- trigonal FeCo$_4$Mn in P3m1: HSE06 ΔH$_f$ 0.0 eV/atom